First-principles data

We ran HSE06 on CsRb3K2F6 (C2/m) and found that its calculated least direct gap is 7.58 eV and its calculated band gap with spin-orbit coupling is 7.55 eV.
We ran r²SCAN on ScRhIn (Pnma, orthorhombic) and found that its permittivity at 633 nm (ε1) is 1.9 and its permittivity at 633 nm (ε2) is 24.
We ran r²SCAN on Rb3Ag2HP4O14 (P-1, triclinic) and found that its energy of formation is -1.99 eV per atom.
When (NH4)2Cd3(SO4)3(OH)2·2H2O (Cmc21) is calculated with r2SCAN+rVV10 shifted to the HSE06 gap, the onset of direct absorption at 1 per μm is 5.76 eV, the calculated onset above band gap is 0.34 eV, the onset of direct absorption at 10 per μm is 7.52 eV, the direct absorption at 589 nm is 0.00 per μm and the efficiency of an ideal solar cell 0.5 μm thick by direct absorption is 0.0 %.
When Cu2Au2Sb (P4/mbm, tetragonal) is calculated with r²SCAN, the quadrupole coupling size (Sb) is 160 MHz and the highest NQR line (Sb) is 48.0 MHz.
When Rb6Ba4Cu12Se13 (Im-3, cubic) is calculated with r2SCAN+rVV10, the calculated least direct gap is 1.02 eV.
We ran r2SCAN+rVV10 on C10H8N4O2 (P-1) and found that its elastic constant (C24) is 0.9 GPa, its elastic constant (C25) is -0.2 GPa, its elastic constant (C26) is -5.7 GPa, its elastic constant (C34) is -1.2 GPa, its elastic constant (C35) is 2.4 GPa and its elastic constant (C36) is 0.0 GPa.
We ran r²SCAN on RuGe (Pnma, orthorhombic) and found that its field gradient Vzz (Ru) is 5.78 ×10²¹ V/m², its field gradient's asymmetry (Ru) is 0.49, its quadrupole coupling size (Ru) is 64.3 MHz, its highest NQR line (Ru) is 18.5 MHz, its field gradient Vzz (Ge) is -9.50 ×10²¹ V/m² and its field gradient's asymmetry (Ge) is 0.73.